First-principles data

Formula; System; Method; Remark; IAO atomic charge of gallium in the electronic ground state [e]
pseudomorphic Al0.25Ga0.75N/GaN(0001); "Ga atom (bonded to 3 N at 1.86 to 1.87 Å; 2.4 Å from the defect's centre; 4.3 Å into the GaN from the interface at the N face (000-1) of GaN) at an N vacancy (charge +3; 3.6 Å into the GaN from the interface at the N face (000-1) of GaN) in a stack"; HSE06; "one small model of the interface; the alloy is an ordered stand-in"; 0.88